DFT results

Within scalar-relativistic r2SCAN, a free pair of neutral oxygen and tantalum atoms (lowest electronic state found) is found to have a relative energy E_rel of the second-lowest vs. the lowest electronic configuration found at 1.1 Å of 0.03 eV, a relative energy E_rel of the second-lowest vs. the lowest electronic configuration found at 1.2 Å of 0.13 eV, a relative energy E_rel of the second-lowest vs. the lowest electronic configuration found at 1.3 Å of 0.09 eV, a relative energy E_rel of the second-lowest vs. the lowest electronic configuration found at 1.4 Å of 0.09 eV and a relative energy E_rel of the second-lowest vs. the lowest electronic configuration found at 1.5 Å of 0.10 eV.

a free pair of neutral silicon and selenium atoms (lowest electronic state found) was studied in scalar-relativistic r2SCAN, where its relative energy E_rel of the second-lowest vs. the lowest electronic configuration found at 0.7 Å equals 0.57 eV.

Within scalar-relativistic r2SCAN, an isolated pair of neutral B and Ba atoms (lowest electronic state found) is found to have a relative energy E_rel of the second-lowest vs. the lowest electronic configuration found at 0.45 Å of 0.71 eV, a relative energy E_rel of the second-lowest vs. the lowest electronic configuration found at 0.5 Å of 0.75 eV, a relative energy E_rel of the second-lowest vs. the lowest electronic configuration found at 1 Å of 0.49 eV, a relative energy E_rel of the second-lowest vs. the lowest electronic configuration found at 1.1 Å of 0.24 eV, a relative energy E_rel of the second-lowest vs. the lowest electronic configuration found at 1.2 Å of 0.14 eV and a relative energy E_rel of the second-lowest vs. the lowest electronic configuration found at 1.3 Å of 0.05 eV.

Within scalar-relativistic r2SCAN, an isolated pair of neutral As and Cd atoms (lowest electronic state found) is found to have a relative energy E_rel of the second-lowest vs. the lowest electronic configuration found at 0.35 Å of 0.89 eV, a relative energy E_rel of the second-lowest vs. the lowest electronic configuration found at 0.45 Å of 0.18 eV, a relative energy E_rel of the second-lowest vs. the lowest electronic configuration found at 1 Å of 0.60 eV, a relative energy E_rel of the second-lowest vs. the lowest electronic configuration found at 1.1 Å of 0.08 eV, a relative energy E_rel of the second-lowest vs. the lowest electronic configuration found at 1.2 Å of 0.56 eV and a relative energy E_rel of the second-lowest vs. the lowest electronic configuration found at 1.3 Å of 0.93 eV.